Simulation summary

## gaseous Ni(CO)3(CNMe), name: tricarbonyl(methyl isocyanide)nickel
B2GP-PLYP-D3(BJ)//ωB97X-D3(BJ) results
remark: not checked against measurements; the double hybrid and the other functionals disagree
vertical ionization potential: 9.64 eV
AIE: 9.35 eV